Crystal; Symmetry; Case; expt.; Method; Remark; Ionisation energy [eV]
PbGeS3; -; neutral point defect Vac_Pb in a sheet, cell size N_atoms = 20; -; revPBE+D3(BJ); doubtful; 6.19
Pb2SSe; P4/nmm; (100) surface, 8.6 Å film; -; HSE06@PBE; -; 4.88
Si3C2Ge; Imm2; (100) surface, 9.6 Å film; -; GGA-PBE; -; 5.20
lonsdaleite-type elemental tin; -; (0001) facet, slab thickness 7.6 Å, H-passivated; -; GGA-PBEsol; -; 4.58
BiSbTe3; -; point defect Ti_Sb in a sheet, site fraction 1/4; -; BLYP; doubtful; 3.77
Janus SnSSe; P3m1; sheet, 3 layers; -; PBEsol+D3; doubtful; 5.71
B2NP; No. 160; (11-20) facet, 8.7 Å slab; -; vdW-DF2; -; 5.23
ScCdInO4; No. 160; (11-20) facet, 8.5 Å slab; -; r2SCAN meta-GGA; -; 5.64
Hg2ZnTe3; No. 44; (010) facet, 20.6 Å slab; -; GGA-PBE; -; 4.97
InGaAlAs3; No. 44; (100) facet, 10.3 Å slab; -; PBEsol+D3; -; 4.97
Ga5As4Sb; No. 44; (010) facet, 10.2 Å slab; -; r2SCAN meta-GGA; -; 4.83
AuGaPAs; R3m; (11-20) surface, 5.8 Å film; -; GGA-PBE; -; 5.00
SnGeSi; C2/m; (100) surface, 18.7 Å film, hydrogen-capped; -; GGA-PBEsol; -; 4.22
orthorhombic zinc germanium dinitride; No. 33; (010) facet, 16.2 Å slab; -; GGA-PBE; -; 5.98
NaAlGe; P4/nmm; (100) surface, 8.4 Å film; -; MS2; -; 3.24
chromium thiobromide; No. 59; ultrathin sheet, number of layers: 1; -; DFT-LDA; -; 5.88
ScSbSeTe2; No. 160; ultrathin sheet, thickness of 2 layers; -; DFT-LDA; doubtful; 5.88
GaAlNP; P3m1; (11-20) surface, 7.1 Å film; -; HSE06 hybrid DFT; -; 5.89
K3Na2Cl5; No. 71; (010) facet, 12.1 Å slab; -; GGA-PBEsol; -; 6.31
BaCd2Sb2; P-3m1; (11-20) surface, 7.3 Å film; -; PBE+D4; -; 3.76
ScGaAlN3; No. 44; (010) facet, 8.8 Å slab; -; HSE06 hybrid DFT; -; 5.11
Ga2AlNP2; No. 44; (100) facet, 3.6 Å slab; -; PBE0@PBE; -; 6.16
BiSbSe3; No. 160; ultrathin sheet, thickness of 2 layers; -; r2SCAN+D3(BJ); doubtful; 5.55
Sb4S3Te3; -; ultrathin sheet; -; GGA-PBEsol; doubtful; 5.79
Sn2SSe; -; ultrathin sheet; -; rSCAN; -; 4.43
In5P2AsSb2; No. 160; (11-20) facet, 6.5 Å slab; -; r2SCAN meta-GGA; -; 5.11
BaBiO2Br; I4mm; (100) surface, 6.1 Å film; -; HSE06 hybrid DFT; -; 5.46
Hg2MgSeTe2; No. 119; (100) facet, 4.6 Å slab; -; GGA-PBE; -; 5.43
Al2GaSe2S; -; ultrathin sheet; -; GGA-PBE; -; 5.92
wurtzite gallium mononitride; No. 186; (10-10) facet, 8.4 Å slab; "GaN (P63mc): ionisation energy = 7.5 eV (p-type; sum of electron affinity and band gap)"; PBE+D3; -; 5.53
rock-salt aluminium nitride; -; (110) facet, 5.7 Å slab; AlN (P63mc): ionisation energy = 9.5 eV (air-exposed epitaxial film, unchanged after sputter and anneal, synchrotron ARUPS); DFT-LDA; -; 4.86
Al2PAs; No. 160; (11-20) facet, 17.7 Å slab; -; HSE06 hybrid DFT; -; 5.93